Computed values

an O vacancy near the interface of amorphous Al2O3 on amorphous In3GaZn2O8 (0.6 Å into the amorphous In3GaZn2O8 from interface 2, total charge +1, reaction: H in the O vacancy → the vacancy + H on a nearby anion) was studied in r²SCAN + harmonic transition-state theory (remark: one path at one site in one model; the products have a lower arrangement; only H's modes are counted; no tunnelling; not checked against measurements), where its hydrogen-to-deuterium isotope effect on the backward reaction rate at 125 °C equals 4.9 and its hydrogen-to-deuterium isotope effect on the backward reaction rate at 400 °C equals 2.6.